Simulation summary

| Crystal | Symmetry | Case | Method | Result |
|---|---|---|---|---|
| hafnium titanium niobium nitride HfTi₂Nb₂N₅ | R3̄m, no. 166 | [112̄0] axis strained by +2.4%, remaining dimensions unchanged | PBEsol | density of states N(E) averaged over approximately EF ± 0.2 eV 0.374 states/eV per atom; E_strained − E_unstrained 9.069 meV atom⁻¹; uniaxial stress (tension positive) 11.58 GPa |
| Fe₄Ba₂S₃Se₃ | Amm2, no. 38 | - | SevenNet-l3i5 (machine-learned potential) | heat of formation -0.92 eV per atom |